1. hexagonal GaN, Ga self-interstitial adjacent to a Cd-for-Ga substitution, charge +2, atom: Cd with 5 N at 2.05 to 2.43 Å and 5 Ga at 2.40 to 2.62 Å, part of the defect: PBEsol ΔSCF on r2SCAN geometries (remark: such values missed their lab check, which had only other elements) Cd 3d binding energy minus that of cadmium substituting for gallium in charge state -1 2.70 eV
2. gas-phase GeH4 activation by Pt(CH2CHCH2)2 through oxidative addition to yield PtH(CH2CHCH2)2(GeH3): ωB97X-D3(BJ) Hirshfeld atomic charge q(Pt) in the product 0.35 e
3. AlHCl2(ads) → AlHCl(ads) + Cl(ads) on RuAl(110) with mixed Al/Ru termination: harmonic transition-state theory on rev-vdW-DF2 (remark: this method missed its lab check on barriers) log10 of the forward rate coefficient in s⁻¹ at 200 °C 11.3, log10 of the forward rate coefficient in s⁻¹ at 300 °C 11.6, log10 of the forward rate coefficient in s⁻¹ at 400 °C 11.7, log₁₀(k_−1/s⁻¹), reverse step, per site with θ = 1 for each reacting adsorbate, T = 300 °C 10.0, log10 of the fraction of gas-phase collisions with the surface that lead to reaction at 300 °C 0.0
4. monoclinic ZrO2 (P2_1/c), Ta-for-Zr substitution adjacent to a Ga-for-Zr substitution, charge -1, spin 1/2, about C1 symmetry, nucleus: Ta with 7 O at 2.02 to 2.22 Å, part of the defect and with the most spin: r2SCAN on HSE06 geometries spin-up minus spin-down electron count in the atom's Voronoi cell 0.551 electrons
5. monoclinic Ga2O3, Se-for-O substitution, three-coordinated O site next to two octahedral Ga, defect charge +2, Se relaxed away from the ideal site, carrier scattering omitted, defect concentration 1×10²⁰ cm⁻³: HSE06 (partly with r2SCAN force constants) + T-matrix and Boltzmann transport (remark: the same calculation in r2SCAN missed its lab check on dopants that give free carriers; the defect's scattering is probably a little low) average phonon-defect scattering rate at 1.5 THz 15 ns⁻¹, average phonon-defect scattering rate at 2 THz 79 ns⁻¹, average phonon-defect scattering rate at 3 THz 120 ns⁻¹, average phonon-defect scattering rate at 4 THz 150 ns⁻¹, average phonon-defect scattering rate at 6 THz 140 ns⁻¹
6. fragmentation Ta(CH3OH)(CH3O)2(NH2)(a) → Ta(CH3O)2(NH2)(a) + CH3OH(a) on (10-11)-oriented ε-TaN with nitrogen termination: harmonic transition-state theory on rev-vdW-DF2 (remark: this method missed its lab check on barriers) log10 of the forward rate coefficient in s⁻¹ at 200 °C 11.8, log10 of the forward rate coefficient in s⁻¹ at 300 °C 12.4, log10 of the forward rate coefficient in s⁻¹ at 400 °C 12.9, log₁₀(k_−1/s⁻¹), reverse step, per site with θ = 1 for each reacting adsorbate, T = 300 °C 5.0
7. short-circuited TiC(111)/Hf0.5Zr0.5O2(001)/TiC(111) capacitor with a polar Pca2_1 film and Ti-terminated electrodes, 8 cation planes thick, ordered alloy, rock-salt TiC strained to fit the film, abrupt single-domain model, polarization counted from cubic fluorite, polarized from bottom to top, with one O moved from the film's outermost layer into the electrode at the top interface, one per 79 Å², neutral cell: LDA on r2SCAN+rVV10 geometries (remark: the same calculation in r2SCAN+rVV10 missed its lab check; an electrode reconstructed; the defect may be spread over several sites; the film became distorted at an interface) energy to transfer that O atom into the electrode 0.51 eV
8. α-cristobalite SiO2(101) surface with 4.9 single silanols/nm², etch step (*O)3Si(NH2) + HCl(g) → (*O)3SiCl + NH3(g) (HCl replacing NH2), 1.63 nm² surface cell: HSE06-D3(BJ)//r2SCAN+rVV10 with a ωB97M-V cluster correction (remark: r2SCAN+rVV10 missed its lab check on barriers; a higher saddle may lie on the way; the saddle covers only a later part of the step) E(TS) − E(adsorbed reactants) 0.66 eV
9. Si2H6* → 2SiH3* step on Si-terminated NiSi2(111) + 9.5 Cl/nm², surface cell area 1.15 nm²: harmonic transition-state theory on optB88-vdW//rev-vdW-DF2 (remark: the same calculation in rev-vdW-DF2 missed its lab check on clean surfaces' barriers; the surface itself rearranges; the layer rearranges into a higher form than its reference, and a lower one may exist; no saddle, and the path may rise further) log10 of the forward rate coefficient in s⁻¹ at 200 °C -23.4, log10 of the forward rate coefficient in s⁻¹ at 300 °C -17.0, log10 of the forward rate coefficient in s⁻¹ at 400 °C -12.5, log₁₀(k_−1/s⁻¹), reverse step, per site with θ = 1 for each reacting adsorbate, T = 300 °C -5.3, log10(reaction probability per collision from the gas) at 300 °C, site blocking by the layer ignored -28.8
10. Ir (Fm-3m), random distribution of Sb on the Ir sublattice, 2.9 defects per 100 lattice sites: PBEsol shortest Sb–Sb distance 2.99 Å, shortest Sb–Ir distance 2.65 Å, shortest Ir–Ir distance 2.65 Å
11. Si-Si cleavage reaction between F⁻(aq) and the SiH2(SiH3)-SiH3 cluster model of silicon, extra explicit waters: 2, etchant: 1 M, mechanism: associative: ωB97M-V/SMD//B3LYP-D4 (remark: this method missed its lab check) relative electronic energy of the pre-reactive complex (separated reactants set to zero) -26.0 kJ mol⁻¹, electronic energy of transition state 1 (silicon–fluorine bond formation) referenced to the infinitely separated reactants -4.9 kJ mol⁻¹, relative electronic energy of the first intermediate (adduct, separated reactants = 0) -16.0 kJ mol⁻¹, electronic energy of the second intermediate (bond cleaved, new group on the central atom) relative to the separated reactants 23.1 kJ mol⁻¹, relative electronic energy of TS3 (Si-O bond formation with one H transfer) vs. separated reactants 36.8 kJ mol⁻¹, Eel(product complex) − Eel(separated reactants) -92.7 kJ mol⁻¹
12. Y grain-boundary diffusion in the Σ = 11 (113)[1-10] symmetric tilt GB of FCC Rh: RPBE (remark: the same calculation in r2SCAN missed its lab check) segregation energy relative to the most stable site in bulk Rh (negative = favourable) -0.66 eV
13. Ge_2Si≡Ge• defect near the interface of SiO2 on unstrained Si0.25Ge0.75(001), 0.5 Å into the Si0.25Ge0.75 from interface 2, total charge 0, reaction: Ge-H + HF → Ge-F + H2: r2SCAN + transition-state theory with a kT/h prefactor (remark: one path at one site in one model; the products have a lower arrangement; not checked against measurements) log10 of the ZPE-corrected reverse rate constant in s⁻¹ at 125 °C 0.3, log10 of the ZPE-corrected reverse rate constant in s⁻¹ at 400 °C 5.7
14. O on N's site with added H near the interface of Si3N4 on the polar faces of GaN, Si3N4/GaN interface 1, gallium-polar (0001) orientation of the GaN, 3.9 Å into the GaN: HSE06 (remark: one site in one model) net spin polarization N↑ − N↓ in charge state +2 0.00 Bohr magnetons
15. Y,H-codoped t-HfO2 (P42/nmc) with 3.12% Y on the cation sublattice and 1.56% H on the anion sublattice, σ = 0, single SQS configuration, Hf31YO63H: LDA (remark: the same calculation in r2SCAN+rVV10 missed its lab check) ΔE relative to the polar Pca2_1 phase 62.1 meV per formula unit
16. amorphous InZnO_x (In/Zn = 1/2), O atom (bonded to 3 In and 1 Zn; to 3 In without the defect; 2.83 Å from the defect) at an O vacancy holding one H (charge -1; as H on metal; the missing O was bonded to 2 In and 2 Zn; nearest metals Zn at 1.9 Å, In at 1.9 Å, Zn at 2.4 Å, In at 2.6 Å and Zn at 3.0 Å): r²SCAN (remark: such values missed their lab check; a learned potential made the glass; it may ionize in a larger cell; metals trap two of the electrons, and in HSE06 such forms are almost never as stable as charge +1; the sign means little, as η is near 1) nuclear quadrupole coupling constant C_Q of ¹⁷O -2.44 MHz, EFG asymmetry parameter η 0.94